Calculated properties

## NaTaSe2 (P-6m2, no. 187)
RPA@r2SCAN results
enthalpy of formation: -1.08 eV atom⁻¹

## CsIrS2 (R-3m)
SOGGA results
enthalpy of formation: -0.71 eV atom⁻¹

## LiK2Rb2F5 (C2/m, no. 12)
r2SCAN results
enthalpy of formation: -2.84 eV atom⁻¹

## Pb2SrHf2O7 (I4/mmm, no. 139)
HSE06 results
enthalpy of formation: -2.60 eV atom⁻¹

## Ba3Sr3O2S4 (Cm, no. 8)
HSE06 results
enthalpy of formation: -2.33 eV atom⁻¹

## BaInGa3 (I-4m2, no. 119)
r2SCAN+rVV10 results
enthalpy of formation: -0.51 eV atom⁻¹

## HfSi2C3 (P3m1, no. 156)
PET-OMAD-S (machine-learned potential) results
enthalpy of formation: -0.11 eV atom⁻¹

## Sc2Ta3TiFe6 (I4mm, no. 107)
PBEsol results
enthalpy of formation: -0.27 eV atom⁻¹

## hafnia (HfO2) (Pmn21, no. 31)
PBEsol results
enthalpy of formation: -3.65 eV atom⁻¹
measured: HfO2 (phase not stated): formation enthalpy -1136 kJ/mol

## K2NaRhI4Br2 (C2/m, no. 12)
LDA results
enthalpy of formation: -1.30 eV atom⁻¹

## GaAl2As2Sb (Cm, no. 8)
rev-vdW-DF2 results
enthalpy of formation: -0.32 eV atom⁻¹

## Zr2FeZn (P4/mmm)
PBEsol results
enthalpy of formation: -0.24 eV atom⁻¹

## Sn6SiO8 (F-43m)
MS0 results
enthalpy of formation: -1.62 eV atom⁻¹

## ZrCo3Si2 (P6/mmm, no. 191)
AM05 results
enthalpy of formation: -0.79 eV atom⁻¹

## IrCuAl4 (R-3m)
MACE-MPA-0 (machine-learned potential) results
enthalpy of formation: -0.46 eV atom⁻¹

## CaZr2SeO8 (Cmmm)
LDA results
remark: doubtful: it includes the strain energy of another functional's geometry
enthalpy of formation: -2.71 eV atom⁻¹

## Zr2SiSb3 (P-4m2, no. 115)
PBEsol results
enthalpy of formation: -0.65 eV atom⁻¹

## MgYScCo2 (I-4m2, no. 119)
SevenNet-0 (machine-learned potential) results
enthalpy of formation: -0.16 eV atom⁻¹

## CsKCaH4 (I4mm, no. 107)
r2SCAN results
enthalpy of formation: -0.43 eV atom⁻¹

## HfAg2In (F-43m, no. 216)
SCAN results
enthalpy of formation: 0.00 eV atom⁻¹

## Ba2ZrS2Se2 (I4/mmm, no. 139)
PBEsol results
enthalpy of formation: -1.93 eV atom⁻¹

## PtAl (Pnma, no. 62)
PET-OMAD-S (machine-learned potential) results
enthalpy of formation: -0.94 eV atom⁻¹
measured: PtAl (P213): formation enthalpy -47.95 kcal/mol (298 K)

## Hf3ZrC4 (P-6m2, no. 187)
PBEsol results
enthalpy of formation: -0.81 eV atom⁻¹

## YSI (Pmmn, no. 59)
rVV10 results
enthalpy of formation: -2.08 eV atom⁻¹

## RhPtAl2 (P4/mmm)
PBEsol results
enthalpy of formation: -1.02 eV atom⁻¹

## InNbO4 (F-43m)
PBEsol results
enthalpy of formation: -2.11 eV atom⁻¹

## LuNaSSe (R-3m, no. 166)
PBEsol results
enthalpy of formation: -1.55 eV atom⁻¹

## InB3Sb4 (Cm, no. 8)
LDA results
remark: doubtful: it includes the strain energy of another functional's geometry
enthalpy of formation: 0.47 eV atom⁻¹

## V3Co2Ir (C2/m, no. 12)
PET-OMat-S (machine-learned potential) results
enthalpy of formation: -0.26 eV atom⁻¹

## Rb2ZnO2 (Ibam, no. 72)
PBEsol results
enthalpy of formation: -1.30 eV atom⁻¹

## Y2N (R-3m, no. 166)
rVV10 results
enthalpy of formation: -1.13 eV atom⁻¹

## CrAl2 (P6/mmm, no. 191)
MACE-MPA-0 (machine-learned potential) results
enthalpy of formation: 0.03 eV atom⁻¹